Computed values

PbSiP2 (P3m1), +1.6% (0001) biaxial strain by PBE+D3(BJ) -> energy relative to the unstrained cell 5.015 meV/atom, mean in-plane stress, positive in tension 1.949 GPa
Y2GeSiO7 (Pm), +1% biaxial strain in the (001) plane by PBE -> energy relative to the unstrained cell 1.528 meV/atom, mean in-plane stress, positive in tension 1.871 GPa
CuGa2Al3O8 (Cm), strained +2.25% in shear between [001] and [010] by PBEsol (remark: doubtful: the cell may not be fully relaxed) -> energy relative to the unstrained cell 1.208 meV/atom, shear stress 1.603 GPa
rocksalt silver bromide, +1% biaxial strain parallel to (111), zero out-of-plane strain by GFN1-xTB (tight binding) -> energy relative to the unstrained cell 1.745 meV/atom, mean in-plane stress, positive in tension 1.095 GPa
α-quartz silica, -1% (0001) biaxial strain by PBEsol -> energy relative to the unstrained cell 0.990 meV/atom, mean in-plane stress, positive in tension -0.835 GPa
ZrSi (P63/mmc), +1.6% biaxial strain in the (0001) plane, other dimensions held by PBEsol -> energy relative to the unstrained cell 6.703 meV/atom, mean in-plane stress, positive in tension 3.309 GPa
AlInPAs (R3m), +1.6% biaxial strain in the (11-20) plane by HSEsol (remark: doubtful: it includes the strain energy of another functional's geometry) -> energy relative to the unstrained cell 17.64 meV/atom
Pd2Ni2SiGe3 (Pm), +2.4% (001) biaxial strain by MACE-MPA-0 (machine-learned potential) -> energy relative to the unstrained cell 8.032 meV/atom, mean in-plane stress, positive in tension 3.511 GPa
InGaSSe, 2D sheet, +2% uniaxial strain along the shortest lattice vector, other dimensions fixed by PET-OMat-S (machine-learned potential) -> energy relative to the unstrained cell 2.143 meV/atom, uniaxial stress, positive in tension 1.056 N/m
TaSbO5 (P2/m), +2.4% (001) biaxial strain by AM05 (remark: doubtful: it includes the strain energy of another functional's geometry) -> energy relative to the unstrained cell 27.12 meV/atom
Co5PdNi (Cm), +2% biaxial strain in the (001) plane, other dimensions held by MACE-MPA-0 (machine-learned potential) -> energy relative to the unstrained cell 12.16 meV/atom, mean in-plane stress, positive in tension 7.885 GPa
SrCaF4 (R-3m), +1.5% (0001) biaxial strain by PBEsol -> energy relative to the unstrained cell 2.447 meV/atom, mean in-plane stress, positive in tension 1.775 GPa
rock-salt HfN (Fm-3m), +1.2% biaxial strain in the (111) plane by PBE (remark: doubtful) -> energy relative to the unstrained cell 4.346 meV/atom
BiSbTe3, 2D sheet, in-plane uniaxial ε = -0.75%, ⊥ shortest lattice translation by PBEsol -> energy relative to the unstrained cell 0.360 meV/atom, uniaxial stress, positive in tension -0.413 N/m
Sn2SeTe (Amm2), +1.5% biaxial strain in the (001) plane by PBE+rVV10L -> energy relative to the unstrained cell 4.696 meV/atom, mean in-plane stress, positive in tension 1.675 GPa
Cs4LiFeBr8 (P4/mmm), +3% (001) biaxial strain by PET-OMat-S (machine-learned potential) -> energy relative to the unstrained cell 3.395 meV/atom, mean in-plane stress, positive in tension 0.336 GPa
Hf2ZrNbO8 (Pmm2), +2% biaxial strain in the (001) plane, other dimensions held by PET-OMAD-S (machine-learned potential) -> energy relative to the unstrained cell 16.36 meV/atom, mean in-plane stress, positive in tension 11.51 GPa
HfPt3Se8, 2D sheet, under an in-plane biaxial strain of +1.6% by PBE -> energy relative to the unstrained cell 4.921 meV/atom, mean in-plane stress, positive in tension 1.210 N/m
Sr2RuSnO6 (I4/m), +1.6% biaxial strain parallel to (001), zero out-of-plane strain by MACE-MPA-0 (machine-learned potential) -> energy relative to the unstrained cell 6.163 meV/atom, mean in-plane stress, positive in tension 4.468 GPa
HfPtS4 (P2/m), +1% uniaxial strain parallel to [100] by MACE-MPA-0+D3(BJ) (machine-learned potential) -> energy relative to the unstrained cell 0.325 meV/atom, uniaxial stress, positive in tension 0.515 GPa
InGa3As4 (P-43m), +2.4% biaxial strain in the (001) plane by HSE06+D3(BJ)-ATM (remark: doubtful: it includes the strain energy of another functional's geometry) -> energy relative to the unstrained cell 15.71 meV/atom
TiSi3C4 (P-4m2), uniaxially strained by +2.4% along [001], zero transverse strain by PBEsol -> energy relative to the unstrained cell 6.552 meV/atom, uniaxial stress, positive in tension 8.140 GPa
YScIn2N4 (R-3m), -3% uniaxial strain parallel to [11-20] by PBEsol -> energy relative to the unstrained cell 10.89 meV/atom, uniaxial stress, positive in tension -9.455 GPa
YSc2InN4 (I-4m2), +1.5% biaxial strain in the (001) plane by optB88-vdW -> energy relative to the unstrained cell 5.800 meV/atom, mean in-plane stress, positive in tension 4.673 GPa